Computed values

[RPBE//rev-vdW-DF2] TaH3* on the N-terminated ε-TaN(10-11) surface (remark: the same calculation in rev-vdW-DF2 missed its lab check): formation energy referenced to solid tantalum and H2 gas = -0.83 eV
[DFT (r2SCAN)] an O vacancy near the interface of amorphous SiO2 on amorphous InGaZnO4, 4.1 Å into the amorphous SiO2 from interface 1, at a site bonded to 2 Si, Fermi level at the VBM of amorphous InGaZnO4, against O2 molecules (remark: one site in one model; not checked against measurements): formation energy, charge state 0 = 5.74 eV
[rev-vdW-DF2] AlF2_ads on iridium (111) (remark: this method missed its lab check): formation energy, ΔE_form, using solid Al, HF gas and H2 gas as references = -4.16 eV
[HISS] interstitial H2O (molecular or as 2 OH) in low-density amorphous InGaZnO4 (ρ = 5.24 g/cm³), at a site beside a void where it rests at charge 0 as two hydroxyls, with O bonded to Zn at 2.11 Å, In at 2.19 Å, Zn at 2.23 Å, and O bonded to Zn at 1.95 Å, Zn at 1.95 Å, Fermi level at the conduction band minimum, against water vapour (remark: a learned potential made the glass; not checked against measurements, and a related check on crystals missed; without dispersion; one site in one model): formation energy of the defect in the 0 charge state = -1.08 eV